Calculated properties

DFT (PBEsol) predicts that Heusler Ni2SnMg has an electron-phonon coupling constant λ of 0.315 and an electrons' mean free path at 300 K of 13.42 nm.
HSE06 hybrid DFT predicts that monoclinic Al2Ga2Sr2TeS7 (Cm, monoclinic) (+2.4% strain along the [100] axis, no transverse cell relaxation) has a calculated band gap of 3.80 eV.